Calculated properties

GdAg3Cl6 in C2, monoclinic / r2SCAN+rVV10 / gadolinium site moment: 6.94 Bohr magnetons
Ba2Eu3Cu2Mn2O12 in I4/mmm / r2SCAN+U / copper site moment: 0.12 Bohr magnetons / manganese site moment: -2.78 Bohr magnetons
BaSr14La in P4/mmm, tetragonal / r²SCAN / barium site moment: 0.10 Bohr magnetons / lanthanum site moment: 0.20 Bohr magnetons
EuSbF8 in P2_1/m, monoclinic / r²SCAN / europium site moment: 5.88 Bohr magnetons
Na3Mn2UTe6 in C2/m, monoclinic / r2SCAN+rVV10 / manganese site moment: 4.44 Bohr magnetons / uranium site moment: 1.92 Bohr magnetons
Bi4CrS7 in C2/m, monoclinic / r²SCAN / chromium site moment: 3.37 Bohr magnetons
Ba2GdUO6 in Fm-3m / r2SCAN+U / gadolinium site moment: 6.82 Bohr magnetons / uranium site moment: 0.89 Bohr magnetons / oxygen site moment: -0.03 Bohr magnetons
Sc4InBiO in Cmcm / r²SCAN / indium site moment: -0.04 Bohr magnetons / bismuth site moment: -0.04 Bohr magnetons
Mg2Ni2RhO6 in C2/m, monoclinic / r2SCAN+U / nickel site moment: 1.63 Bohr magnetons / rhodium site moment: -0.42 Bohr magnetons
Cs3CmF6 in P2_1/c, monoclinic / r²SCAN / magnetic moment per Cm site: 6.36 Bohr magnetons
NaAg2CeBr6 in R3 / r2SCAN+U / cerium site moment: 1.01 Bohr magnetons
Ni6RhZn in P4/mmm, tetragonal / r²SCAN / rhodium site moment: 0.88 Bohr magnetons / zinc site moment: -0.04 Bohr magnetons